Computed values

[GGA-PBEsol] ZrHf3O8 (Amm2), under uniaxial strain of +1.6% in the [100] direction, other dimensions fixed: mean distance to the nearest neighbour = 2.077 Å, shortest distance from Zr to its first shell of neighbours = 2.070 Å, longest distance from Zr to its first shell of neighbours = 2.092 Å
[DFT-LDA] MoNbS3Se (P3m1), (0001) plane strained biaxially by +3.6%, remaining dimensions unchanged: density of states within about 0.2 eV of the Fermi level = 0.479 states/eV per atom
[HSE06@PBE] GeSiO4 (Fmmm), at 8 GPa: calculated smallest direct gap = 6.548 eV
[GGA-PBE] NiAs-type MoN (P6_3/mmc), uniaxial [1-100] strain of -1%: lattice constant a = 2.839 Å, lattice constant c = 5.691 Å, density = 9.136 g/cm³, mean distance to the nearest neighbour = 2.172 Å, shortest distance from Mo to its first shell of neighbours = 2.172 Å, longest distance from Mo to its first shell of neighbours = 2.175 Å [expt.: unstrained MoN (hexagonal): density 9.18 g/cm³ (theoretical density)]